{"compound": "ordered Cd0.2Hg0.2Zn0.6Se(100) surface", "space_group": "Imm2", "system": "thickness t = 6.2 Å", "method": "DFT (PBEsol)", "nearest-neighbor distance averaged over all atoms [Å]": 2.458, "film thickness (nucleus to nucleus) [Å]": 4.644, "shortest interatomic contact [Å]": 2.403}
{"compound": "InScTe2", "space_group": "R-3m", "method": "DFT (PBEsol)", "V/N [Å3/atom]": 29.0}
{"compound": "CuNi(001) surface", "space_group": "C2/m", "system": "thickness t = 15.4 Å", "method": "DFT-LDA", "magnetic moment per atom [μ_B/atom]": 0.09}
{"compound": "ZnPdRhMg(110) surface", "space_group": "F-43m", "system": "thickness t = 6.4 Å", "method": "r²SCAN+SOC", "electron work function [eV]": 4.41}
{"compound": "InTi3N", "space_group": "Cmmm", "method": "r2SCAN meta-GGA", "density of states within about 0.4 eV of the Fermi energy [states/eV per atom]": 0.634}
{"compound": "Cu2BaSi", "space_group": "R-3m", "system": "nickel replacing copper (Ni_Cu), sublattice concentration 1/16", "method": "r2SCAN meta-GGA", "substitution energy E_sub [eV]": -0.33}
{"compound": "FeNbGe", "space_group": "Pnma", "method": "TM", "remark": "doubtful: it includes the strain energy of another functional's geometry", "formation energy [eV per atom]": -0.46}
{"compound": "Ca2LaTaO6", "space_group": "C2/m", "method": "vdW-DF-C09", "directionally averaged hole effective mass (harmonic mean) [m₀]": 2.277}
{"compound": "Co5Te6(10-11) surface", "space_group": "R-3", "system": "thickness t = 5.4 Å", "method": "r2SCAN meta-GGA", "density of states within about 0.2 eV of the Fermi energy [states/eV per atom]": 0.857}
{"compound": "BeHg2Te3", "space_group": "Cmc21", "system": "(100) surface, 13.1 Å film", "method": "GAM", "computed Eg [eV]": 1.08}
{"compound": "Mn2AlSi", "space_group": "P4/mmm", "system": "(110) surface, 4.1 Å film", "method": "DFT-LDA", "magnetic moment per atom [μ_B/atom]": 1.38}
{"compound": "Hg2MgTe3(100) surface", "space_group": "Imm2", "system": "thickness t = 9.2 Å", "method": "DFT (PBEsol)", "ionisation energy [eV]": 5.22}
{"compound": "ordered Mo0.375W0.625N", "space_group": "C2/m", "method": "r2SCAN meta-GGA", "avg. distance from Mo to its 6 NNs [Å]": 2.175, "avg. distance from W to its 6 NNs [Å]": 2.187}
{"compound": "ordered Mg0.2Cd0.2Hg0.6Te", "space_group": "Cm", "method": "mBEEF", "computed E_LUMO − E_HOMO [eV]": 0.000}
{"compound": "GaCoMnNb(110) surface", "space_group": "F-43m", "system": "thickness t = 6.2 Å", "method": "DFT (PBEsol)", "specific surface energy [J/m^2]": 2.30}
{"compound": "potassium hexachloromanganate(IV) (K2MnCl6)", "space_group": "Fm-3m", "system": "fluorine replacing chlorine (F_Cl), sublattice concentration 1/24", "method": "DFT (PBEsol)", "remark": "doubtful: two programs disagree under PBEsol", "max. atomic spin moment ms [Bohr magnetons]": 2.423}